Simulation summary

With r2SCAN, we obtain for orthorhombic Y<sub>2</sub>Pd<sub>5</sub>Ga<sub>5</sub> (space group #47) a reflectivity (450 nm) of 43 %, a reflectivity (550 nm) of 44 %, a reflectivity (633 nm) of 57 % and a reflectivity (650 nm) of 59 %.

With r2SCAN, we obtain for RhPd2Sn4 (space group C2/m) a reflectivity (450 nm) of 54 %, a reflectivity (550 nm) of 54 %, a reflectivity (633 nm) of 59 % and a reflectivity (650 nm) of 60 %.

Calculations on tetragonal NiRh<sub>3</sub> (space group #123) with r2SCAN yield a reflectivity (450 nm) of 76 %, a reflectivity (550 nm) of 79 %, a reflectivity (633 nm) of 80 % and a reflectivity (650 nm) of 80 %.

Calculations on Ni8Au (space group I4/mmm) with r2SCAN yield a reflectivity (450 nm) of 65 %, a reflectivity (550 nm) of 71 %, a reflectivity (633 nm) of 74 % and a reflectivity (650 nm) of 74 %.

With r2SCAN, we obtain for rhombohedral Pd<sub>3</sub>S<sub>2</sub> (space group #155) a reflectivity (450 nm) of 53 %, a reflectivity (550 nm) of 58 %, a reflectivity (633 nm) of 58 % and a reflectivity (650 nm) of 59 %.

With r2SCAN, we obtain for trigonal Y<sub>2</sub>HfAs<sub>3</sub> (space group #164) a reflectivity (450 nm) of 38 %, a reflectivity (550 nm) of 35 %, a reflectivity (633 nm) of 30 % and a reflectivity (650 nm) of 29 %.

Calculations on orthorhombic SrAu<sub>3</sub>In<sub>3</sub> (space group #59) with r2SCAN yield a reflectivity (450 nm) of 62 %, a reflectivity (550 nm) of 59 %, a reflectivity (633 nm) of 70 % and a reflectivity (650 nm) of 71 %.

Calculations on orthorhombic MnPd<sub>4</sub>Pt (space group #65) with r2SCAN yield a reflectivity (450 nm) of 62 %, a reflectivity (550 nm) of 60 %, a reflectivity (633 nm) of 66 % and a reflectivity (650 nm) of 66 %.

Calculations on orthorhombic Y<sub>2</sub>NiP (space group #38) with r2SCAN yield a reflectivity (450 nm) of 45 %, a reflectivity (550 nm) of 48 %, a reflectivity (633 nm) of 46 % and a reflectivity (650 nm) of 45 %.

Calculations on ZrS (space group P4/nmm) with r2SCAN yield a reflectivity (450 nm) of 53 %, a reflectivity (550 nm) of 61 %, a reflectivity (633 nm) of 61 % and a reflectivity (650 nm) of 61 %.

With r2SCAN, we obtain for tetragonal Zr<sub>3</sub>Ru<sub>2</sub>Zn (space group #123) a reflectivity (450 nm) of 49 %, a reflectivity (550 nm) of 55 %, a reflectivity (633 nm) of 58 % and a reflectivity (650 nm) of 58 %.

Calculations on Au2Zn2Sn (space group P4/mbm) with r2SCAN yield a reflectivity (450 nm) of 80 %, a reflectivity (550 nm) of 80 %, a reflectivity (633 nm) of 84 % and a reflectivity (650 nm) of 83 %.

Calculations on tetragonal Pt<sub>2</sub>TiAl (space group #139) with r2SCAN yield a reflectivity (450 nm) of 48 %, a reflectivity (550 nm) of 46 %, a reflectivity (633 nm) of 49 % and a reflectivity (650 nm) of 50 %.

With r2SCAN, we obtain for cubic Ca<sub>2</sub>MgIn (space group #225) a reflectivity (450 nm) of 66 %, a reflectivity (550 nm) of 65 %, a reflectivity (633 nm) of 57 % and a reflectivity (650 nm) of 56 %.

Calculations on tetragonal Ni<sub>6</sub>RuPt (space group #123) with r2SCAN yield a reflectivity (450 nm) of 68 %, a reflectivity (550 nm) of 70 %, a reflectivity (633 nm) of 68 % and a reflectivity (650 nm) of 68 %.

Calculations on rhombohedral Y<sub>8</sub>Ge<sub>3</sub>PTe<sub>4</sub> (space group #166) with r2SCAN+rVV10 yield a reflectivity (450 nm) of 33 %, a reflectivity (550 nm) of 35 %, a reflectivity (633 nm) of 38 % and a reflectivity (650 nm) of 38 %.